First-principles data

monoclinic BiRbSiTe₄ [No. 11] was studied in r2SCAN+rVV10, where its electric field gradient V_zz at Rb equals 2.04 ×10²¹ V/m², its EFG asymmetry parameter η at the Rb site equals 0.10, its Rb NQCC (absolute value) equals 6.60 MHz, its position of the highest-frequency peak in the rubidium NQR spectrum equals 3.30 MHz, its electric field gradient V_zz at Bi equals 14.8 ×10²¹ V/m² and its EFG asymmetry parameter η at the Bi site equals 0.59.
monoclinic Bi₂Sr₆PI₃ [No. 12] was studied in r2SCAN+rVV10, where its electric field gradient V_zz at Bi equals 12.5 ×10²¹ V/m², its EFG asymmetry parameter η at the Bi site equals 0.01, its Bi NQCC (absolute value) equals 127 MHz, its position of the highest-frequency peak in the bismuth NQR spectrum equals 21.2 MHz, its electric field gradient V_zz at P equals 1.61 ×10²¹ V/m² and its EFG asymmetry parameter η at the P site equals 0.01.
Within r2SCAN+rVV10, monoclinic MgH₆S₄O₁₆ [No. 14] is found to have an electric field gradient V_zz at Mg of 0.46 ×10²¹ V/m², an EFG asymmetry parameter η at the Mg site of 0.81, a Mg NQCC (absolute value) of 2.20 MHz and a position of the highest-frequency peak in the magnesium NQR spectrum of 0.602 MHz.
monoclinic NbGa₅La₃O₁₄ [No. 5] was studied in r²SCAN, where its electric field gradient V_zz at Nb equals -7.51 ×10²¹ V/m², its EFG asymmetry parameter η at the Nb site equals 0.82, its Nb NQCC (absolute value) equals 58.1 MHz and its position of the highest-frequency peak in the niobium NQR spectrum equals 9.14 MHz.